transition-state theory on ωB97M-V//r2SCAN+rVV10 predicts that the reaction C6H11O* + H2O → C6H12O + OH* at a full inhibitor layer of 3-hexyne (bound by hexyne + H* → C6H11*; 3.0 per nm²) on hydroxylated m-ZrO2(-111) slab carrying 4.5 bridging OH per nm² (1.33 nm² slab cell, gas phase at 10 Pa) (remark: r2SCAN+rVV10 missed its lab check on layers' densities and losses) has an E_A (Arrhenius) for volatile product desorption at 250 °C of 1.03 eV and a decadic logarithm of the rate constant for release of the gaseous product from the surface in s⁻¹ at 250 °C of 8.5.